{"formula": "C2 Ga1 Si1 Zr4", "sg": "P-6m2", "xc": "SG4", "density of states within about 0.2 eV of the Fermi energy [states/eV per atom]": 0.344}